We ran r²SCAN+rVV10 on the (100) surface of BaAg3Zn2 in Cmcm and found that its surface energy σ is 0.90 J m⁻².